Computed values

| Crystal | System | Functional | Remark | Intrinsic coercive field from the maximum slope of the switching path, forward [MV/cm] | Intrinsic E_c from the steepest slope of the path (backward) [MV/cm] |
|---|---|---|---|---|---|
| Sr and Hf co-doped wurtzite GaN (4.17% and 4.17% of cation sites, respectively) | zero stress, single Ga₄₄Sr₂Hf₂N₄₈ SQS, homogeneous polarization switching via the nonpolar h-BN-like phase | LDA | the same calculation in r2SCAN+rVV10 missed its lab check; real films switch at far lower fields | 37.0 | 35.9 |
| polar orthorhombic (Pca21) HfO2 with Y on 6.25% of the cation sites and compensating vacancies on 1.56% of the O sites | (001) film at -1% biaxial strain, one quasi-random Hf30Y2O63 cell, uniform polarization reversal through the tetragonal structure | LDA | the same calculation in r2SCAN+rVV10 missed its lab check; real films switch at far lower fields | 13.8 | 11.8 |
| polar orthorhombic (Pca21) Hf₀.₅Zr₀.₅O₂ | (101) thin film, in-plane biaxial strain -1%, one Hf₁₆Zr₁₆O₆₄ quasirandom supercell, homogeneous ferroelectric switching along the Pbcm path in which O²⁻ penetrates the cation planes | r²SCAN+rVV10 | this method missed its lab check; real films switch at far lower fields | 15.0 | 15.0 |
| polar o-HfO₂ with 12.5% of the cations replaced by Ce | (111)-oriented film at -2% epitaxial strain, biaxial, one Hf₂₈Ce₄O₆₄ special quasirandom structure, uniform switching through the t-phase | PBEsol | the same calculation in r2SCAN+rVV10 missed its lab check; the tetragonal structure is distorted; real films switch at far lower fields | 17.5 | 11.7 |